Computed values

Task: estimate the PBEsol on HSE06 geometries result for the aluminum–vacancy complex (Al_Zr–v_O) in m-zirconia (charge +2, spin 1/2, on the O site with 3 Zr at a mean 2.09 Å, about C1 symmetry, nucleus: Zr with 7 O at 2.04 to 2.28 Å, 4.73 Å from the atom with the most spin).
Answer: ⁹¹Zr nuclear quadrupole coupling constant (NQCC) -26.9 MHz and N↑ − N↓ in the atom's Voronoi cell 0.003 electrons

Task: estimate the PBE0-D3(BJ)//ωB97X-D3(BJ) result for the gas-phase dissociation TaCl3(OiPr)2 → TaCl2(OiPr)2 + Cl (remark: not checked against measurements).
Answer: bond cleavage energy at 0 K 4.20 eV

Q: What does ωB97M-V//ωB97X-D3(BJ) give for the gas-phase dissociative ionization e⁻ + CrCpF → CrCp + F⁺ + 2 e⁻ (remark: not checked against measurements)?
A: The reaction threshold energy from thermochemistry at 0 K is 23.10 eV.

Q: What does HISS give for a Ga dangling bond (backed by three N) near the interface of SiO2 on the polar faces of GaN (0.7 Å into the GaN from interface 1, the Ga face, (0001), of GaN against SiO2, total charge 0, reaction: Ga• + H2S → Ga-SH + H) (remark: one path at one site in one model; the dangling bond's spin starts on another atom; the released atom ends up bonded, not free; not checked against measurements)?
A: The energy of reaction (final minus initial state) is 0.65 eV.

Task: estimate the DFT (PBEsol) result for the band of the bend of OH bonded to Si (mixed with the Si-O stretch of OH bonded to Si; motion of the slab's own bonds; the 3rd highest in wavenumber of 3 such; one mode per cell) at the reacting site after the step O-H* + HfCp(NMe2)3 → O-Hf(C5H5)(NMe2)2* + HNMe2 on α-cristobalite SiO₂(101) surface with 4.9 single silanol groups per nm² (1.6 nm² cell) (remark: not checked against measurements; the product may have lower forms; rough, from few k-points).
Answer: in-plane IR intensity per cell (x + y) 70 km/mol

Q: What does RPBE give for a regular In-O bond near the interface of Al2O3 on cation-terminated In0.5Ga0.5As(001) (0.5 Å into the amorphous Al2O3 from interface 1, the upper cation-terminated (001) face of In0.5Ga0.5As against Al2O3, total charge 0, reaction: In-O + H2O → In-OH + H-O) (remark: one path at one site in one model; not checked against measurements)?
A: The IS energy referenced to the separated reactants, neutral site and gas-phase H₂O is 1.09 eV and the E_TS relative to neutral site + H₂O(g) is 1.55 eV.

Task: estimate the one-shot HSE06 on r2SCAN+rVV10 orbitals and geometries result for a free-standing (101) film of 6 cation layers cut from tetragonal (P42/nmc) ZrO2 (indexed on a 3.6 × 3.6 × 5.2 Å cell, 1×2 cell, bare, doped with 2 La for Zr and 1 O vacancy per 91 Å² cell, dopants in the second cation layer) (remark: not checked against measurements; the k-mesh can miss a band edge).
Answer: IE (dopant-side face) 7.20 eV, energy from the valence band maximum to the vacuum level at the far face 8.05 eV, depth of the conduction band minimum below the vacuum level of the face near the dopants 1.95 eV, χ (surface far from the dopants) 2.80 eV and computed bandgap (counting any surface states) 5.25 eV

Task: estimate the r2SCAN meta-GGA result for a Si dangling bond (backed by two Si and one Ge, a centre of the Pb family) with added O near the interface of SiO₂ on strained Si₀.₇₅Ge₀.₂₅(001), lattice-matched in-plane to Si (0.9 Å into the Si0.75Ge0.25 from interface 1) (remark: one site in one model; one charge is only metastable; a lower structure may be missing; the passivant also bonds to other atoms; includes a wider rearrangement of the stack; its rebonding leaves an atom further out short of a bond; the same calculation in HSE06 missed its lab check).
Answer: energy of the +1/0 transition level relative to the valence-band edge of Si₀.₇₅Ge₀.₂₅ -0.18 eV and energy of the 0/-1 transition level relative to the valence-band edge of Si₀.₇₅Ge₀.₂₅ 0.69 eV

Q: What does RPBE//rev-vdW-DF2 give for the reaction Ti(CH3CH(CH3)O)4* → Ti(CH3CH(CH3)O)3(CH3C(CH3)O)* + H* on Si-terminated C54-TiSi2(111) precovered with 17.6 Ti per nm² (1.82 nm² cell) (remark: the surface itself rearranges; only an estimate, as no saddle converged)?
A: The E_TS relative to the gas-phase reactant is -1.53 eV and the change in apparent activation energy relative to the clean surface, both measured from the gas phase is -3.48 eV.

Task: estimate the harmonic transition-state theory on r2SCAN+rVV10//rev-vdW-DF2 result for the reaction OH* → H* + O* on Si-terminated tetragonal WSi₂(112) precovered with 14.5 O per nm² (1.24 nm² cell) (remark: the same calculation in rev-vdW-DF2 missed its lab check on clean surfaces' barriers; the surface itself rearranges; the layer rearranges into a lower form than its reference; the layer rearranges into a higher form than its reference, and a lower one may exist; the layer has a lower arrangement that the search missed; may include a further rebuilding of the surface).
Answer: lg(k_rev/s⁻¹) at 300 °C, site-normalised, unit coverages -6.4

Q: What does transition-state theory on r2SCAN+rVV10 give for the etch step (*Ge)2GeBr2 + HBr(g) → (*Ge)GeBr3 + *GeH (HBr breaking the Ge-Ge back bond; once the site has reacted with 1 HBr) on Ge(111):H (1 H per top Ge) (1.25 nm² cell) (remark: this method missed its lab check on barriers)?
A: The log10(r/s⁻¹) for barrier crossing per vacant site from the gas at 1 Torr and 25 °C is -20.0, the log10(r/s⁻¹) for barrier crossing per vacant site from the gas at 1 Torr and 250 °C is -10.0, the log10(r/s⁻¹) for barrier crossing per vacant site from the gas at 1 Torr and 600 °C is -4.5, the log10 of the rate constant in s⁻¹ for reaction from the adsorbed state at 25 °C is -14.3, the log10 of the rate constant in s⁻¹ for reaction from the adsorbed state at 250 °C is -2.6 and the log10 of the rate constant in s⁻¹ for reaction from the adsorbed state at 600 °C is 3.6.

Task: estimate the transition-state theory on RPBE with r2SCAN+rVV10's prefactor result for a single V adatom on Ir(100) (remark: the same calculation in r2SCAN+rVV10 missed its lab check on barriers).
Answer: rate constant k_hop(25 °C) per path, easiest direction 6.2e-05 s⁻¹, rate constant k_hop(100 °C) per path, easiest direction 0.16 s⁻¹, rate constant k_hop(250 °C) per path, easiest direction 1200 s⁻¹ and rate constant k_hop(400 °C) per path, easiest direction 170000 s⁻¹

Task: estimate the LAK on r2SCAN geometries result for an O atom (bonded to 2 In and 2 Ga; 3.30 Å from the defect) at interstitial H (charge +1; as a hydroxyl; nearest metals In at 2.3 Å, Ga at 2.4 Å, Ga at 2.7 Å, In at 3.0 Å and In at 3.2 Å) in amorphous indium-gallium oxide (2:1 In:Ga) (remark: such values missed their lab check; a learned potential made the glass; the sign means little, as η is near 1).
Answer: ¹⁷O NMR quadrupolar coupling parameter C_Q -1.98 MHz

Q: What does r2SCAN meta-GGA give for the boron–oxygen complex (B_Ga–O_As) in gallium arsenide (charge -1, Cs symmetry, local vibrational mode: the 3rd highest of 4)?
A: The isotopic shift Δν in the harmonic approximation (¹⁰B relative to ¹¹B at the B atom of the defect) is 10.9 cm-1 and the harmonic wavenumber shift Δν on substituting ¹⁸O for ¹⁶O at the defect's oxygen site is -11.3 cm-1.

Task: estimate the HSE06 hybrid DFT result for strontium incorporated on the hafnium sublattice in ordered Hf₀.₅Zr₀.₅O₂ in #7 (polar orthorhombic phase, Hf and Zr in alternate (001) planes, charge -1, spin 1/2, about C1 symmetry, nucleus: Zr with 7 O at 2.03 to 2.29 Å, 4.01 Å from the atom with the most spin) (remark: this charge is never the stable one; the isotropic part is numerically unsure by about 3 MHz; the isotropic part lacks core polarization).
Answer: ⁹¹Zr isotropic hyperfine coupling constant -16.2 MHz

Q: What does HSE06 on r2SCAN geometries give for an In atom (bonded to 5 O; to 4 O without the defect; 2.52 Å from the defect) at interstitial H (charge -1; as a hydroxyl; nearest metals Zn at 2.4 Å, In at 2.5 Å, Zn at 2.7 Å, In at 2.9 Å and In at 3.0 Å) in amorphous mixed oxide of indium, gallium and zinc in the atomic proportions 2:1:2 (remark: such values missed their lab check, which had only other elements; a learned potential made the glass; it may ionize in a larger cell; metals trap two of the electrons, and in HSE06 such forms are almost never as stable as charge +1)?
A: The ¹¹⁵In nuclear quadrupole coupling constant (C_Q) is -154 MHz.